Computed values

* Co2YLa(010) slab in Amm2, no. 38, thickness t = 10.0 Å: OFR2 (remark: doubtful: it includes the strain energy of another functional's geometry) surface energy 1.4 J/m2
* Sc3AgAu2Al3 in P31c: hybrid DFT (HSE06) computed band gap 0.0 eV